When the band of the Si-O stretch of O bonded to Hf and Si (mixed with the Hf-O stretch of O bonded to Hf and Si; one mode per cell) at the reacting site after the step O-H* + Hf(NEtMe)4 → O-Hf(NEtMe)3* + HNEtMe on Si(100)-(2×1), with one OH and one H on each dimer, and every OH on the same side of the row (1.2 nm² cell) is calculated with rev-vdW-DF2 (remark: the product may have lower forms), the mean bond length ⟨r⟩ of the stretching bonds is 1.654 angstrom.

We ran rev-vdW-DF2 on the band of the C-C stretch of CH bonded to two C and Hf (mixed with the bend of CH bonded to two C and Hf; C-C stretch of CH3 bonded to C; the 3rd highest in wavenumber of 3 such; 2 modes per cell) at the reacting site after the step O-H* + Hf(MeCp)2Me(OMe) → O-Hf(MeCp)2(OMe)* + CH4 on hydroxylated α-cristobalite SiO2(101) (single silanols, 4.9 OH/nm²) (1.6 nm² cell) (remark: the product may have lower forms) and found that its mean bond length ⟨r⟩ of the stretching bonds is 1.423 angstrom.

We ran rev-vdW-DF2 on the band of the symmetric N-H stretch of weakly hydrogen-bonded NH2 bonded to Si (2 modes per cell) at the reacting site after the step N-H* + Hf(MeCp)2Me(OMe) → N-Hf(MeCp)2(OMe)* + CH4 on (0001) surface of β-Si3N4 bearing 6.0 NH2 and 6.0 NH per square nanometer (1.5 nm² cell) (remark: the product may have lower forms) and found that its mean bond length ⟨r⟩ of the stretching bonds is 1.022 angstrom.

We ran rev-vdW-DF2 on the band of the O-C stretch of C bonded to Mo and O (the lower in wavenumber of 2 such; one mode per cell) at the reacting site after the step Mo(CO)6 → Mo(CO)5* + CO on OH-covered monoclinic HfO2(-111) (2.3 terminal OH nm⁻², 2.3 bridging OH nm⁻²) (1.3 nm² cell) (remark: the product may have lower forms) and found that its mean bond length ⟨r⟩ of the stretching bonds is 1.174 angstrom.

When the band of the antisymmetric Si-H stretch of SiH3 bonded to Ge (2 modes per cell) at the reacting site after the step SiH4(g) → SiH3* + H* (at two bonded surface atoms (bare Ge and bare Ge)) on otherwise H-saturated Ge(110) surface (1.4 nm² cell) is calculated with rev-vdW-DF2 (remark: the product may have lower forms), the mean bond length ⟨r⟩ of the stretching bonds is 1.494 angstrom.